Calculated properties

* Si7C in P-4m2, #115: hybrid DFT (HSE06) (remark: doubtful) theoretical minimum direct band gap 0.269 eV
* Mg3VO4 in P2/c, -3.6% biaxial strain in the (100) plane, other dimensions held: DFT (r2SCAN) (remark: without LO-TO splitting) maximum zone-center phonon frequency (no LO-TO splitting) 649 1/cm
* Fe2P2O7 in C2/m, #12: LDA+SOC (remark: doubtful: the gap is so narrow that the bands may be crossed or inverted) theoretical band gap 0.1 eV
* Sr2Li2SSeF2 in P4mm, #99: DFT (r2SCAN) lowest Γ-point phonon frequency excluding acoustic modes (imaginary reported as negative) 88.87 1/cm, orientationally averaged electronic relative permittivity εr,∞ 3.647, n∞ (orientational average) 1.910, optical anisotropy Δn (ne − no) -0.097
* lanthanum platinum telluride LaPtTe in P-6m2, #187: DFT (PBEsol) B0 97 GPa
* SrMg2P2 in I4/mmm: DFT (PBEsol) heat of formation -0.9 eV per atom
* Cs2KPdCl5F in Cm, #8: hybrid DFT (HSE06) (remark: doubtful: the average over energy may be far from the value at the Fermi level itself, and can even change the other way) DOS within ~0.2 eV of EF 0.504 states/eV per atom
* KRbGa2F6 in P1: PBEsol+D3(BJ) (remark: doubtful: it includes the strain energy of another functional's geometry) heat of formation -2.6 eV per atom
* GeBi4Te7 in P-3m1: r2SCAN+rVV10 volume per atom 33 A^3/atom
* PdSe2Br6 in P-1, #2, external pressure of 4 GPa: HSE06+D3 theoretical band gap 2.0 eV
* ordered Sn0.75Ge0.25O in I4mm, #107: rVV10 (remark: doubtful: the cell and its end members may not have kept one structure) alloy formation enthalpy from the P4/nmm parent compounds SnO and GeO 6.040 meV/atom
* CoAsS4 in C2/m, #12: rVV10 heat of formation -0.3 eV per atom
* BN in P-6m2: hybrid DFT (HSE06) (remark: doubtful: it includes the strain energy of another functional's geometry) energy difference ΔE with respect to the P63/mmc phase 0.72 meV/atom
* BaSrZn2SiSn in P3m1: DFT (PBEsol) DOS within ~0.2 eV of EF 0.278 states/eV per atom, ρ0λ averaged over transport directions 46.57 10⁻¹⁶ Ω m², (ρλ)_ab 33.80 10⁻¹⁶ Ω m²
* In5GaP5Bi in Pmm2: PBEsol+D3(BJ) (remark: doubtful: it includes the strain energy of another functional's geometry) heat of formation -0.1 eV per atom
* barium cadmium hydride Ba2CdH6 in Fm-3m, #225: DFT (PBEsol) lowest Γ-point phonon frequency excluding acoustic modes (imaginary reported as negative) 98.57 1/cm, orientationally averaged electronic relative permittivity εr,∞ 6.116, n∞ (orientational average) 2.473, optical anisotropy Δn (ne − no) 0.000
* Sc-Pt-Sn compound ScPt2Sn in P63/mmc, #194: PET-OMat-S (machine-learned potential) C44 35.93 GPa, νH 0.355, longitudinal sound speed in the polycrystalline material 4.060 km/s, aggregate shear-wave velocity VS 1.927 km/s, θD from elastic constants 241.5 K
* indium chromium oxide InCrO2 in R-3m, #166: MACE-MPA-0 (machine-learned potential) (remark: without LO-TO splitting) maximum zone-center phonon frequency (no LO-TO splitting) 571 1/cm
* Hf5S3Se5Te2 in P3m1, #156, +3% biaxial strain parallel to (0001): r2SCAN+D3(BJ) (remark: without LO-TO splitting) maximum zone-center phonon frequency (no LO-TO splitting) 294 1/cm
* Ti2PdAl8 in P4/mmm: vdW-DF3-opt2 volume per atom 16 A^3/atom
* LuScZnIn in I4/mmm: HSE12s DOS within ~0.4 eV of EF 0.507 states/eV per atom, alloy formation enthalpy from the P4/mmm parent compounds Sc2ZnIn and Lu2ZnIn 9.429 meV/atom
* Li2AlO2F in P-3m1, #164: DFT-LDA volume per atom 8 A^3/atom
* Cu2SnGeP4 in I-4, #82: MACE-MPA-0 (machine-learned potential) lowest Γ-point phonon frequency excluding acoustic modes (imaginary reported as negative) 80.86 1/cm
* La-Ag-Zn compound La4Ag3Zn in P4/mmm, #123, external pressure of 4 GPa: hybrid DFT (HSE06) (remark: without LO-TO splitting) maximum zone-center phonon frequency (no LO-TO splitting) 134 1/cm